{"formula": "vacuum-separated HfO₂ (001) slab containing 6 cation planes and constructed from the non-centrosymmetric orthorhombic structure (space group Pca2_1)", "case": "polar axis ∥ c, per 1×2 cell of 52 Å²: 2 OH⁻ on the positive face, 2 H⁺ on the negative face, 2 Nd-for-Hf substitutions, 1 O vacancy, with Nd in the surface cation layer at the positive end of the polarization", "xc": "LDA on r2SCAN+rVV10 geometries", "remark": "not checked against measurements", "solution energy (taking up hexagonal Nd2O3 and giving off monoclinic HfO2) [eV per Nd]": -0.638}